Simulation summary

## Sr2SbBr, (001) thin film, approx. thickness: 10 Å, orientation: {100} (parent cubic basis), substitution: P for outermost Sb
HISS results
ionization potential: 3.88 eV

## Ga3N2P in Imm2, (1 0 0) surface plane, slab thickness = 5.1 Å
r2SCAN+D3(BJ) results
ionization potential: 5.55 eV

## V2CdBr6, neutral bromine vacancy defect (next to 3 V) in a sheet, supercell size: 27 atoms
DFT (PBEsol) results
remark: not the ground state
ionization potential: 4.44 eV

## ordered Hg0.2Zn0.8S0.2Te0.8 in R3m, (11-20) surface plane, slab thickness = 4.3 Å
DFT (r2SCAN) results
ionization potential: 5.69 eV

## ordered In0.5Ga0.5P0.75As0.25 in P3m1, (11-20) surface plane, slab thickness = 8.0 Å
r2SCAN+D3(BJ) results
ionization potential: 5.51 eV

## MgZrN2 in I41/amd, (1 1 0) surface plane, slab thickness = 11.0 Å
HISS results
ionization potential: 4.70 eV

## BaS2 in C2/c, (0 1 0) surface plane, slab thickness = 9.4 Å
SCAN results
ionization potential: 4.60 eV

## Ag2HfCl6 in P-31m, 2D sheet, thickness of 3 layers
r2SCAN+D3(BJ) results
ionization potential: 7.07 eV

## CdGa4Sb4S in R3m, (11-20) surface plane, slab thickness = 4.3 Å
DFT (PBEsol) results
ionization potential: 4.97 eV

## ordered Hg0.5Zn0.5Te in I-42d, (1 1 0) surface plane, slab thickness = 13.4 Å
DFT-LDA results
ionization potential: 5.15 eV

## Cu2CrS4, sheet
hybrid DFT (HSE06) results
ionization potential: 5.97 eV

## Mg2GeSiO6 in P21/c, (010) surface, 7.6 Å film
HISS results
ionization potential: 8.12 eV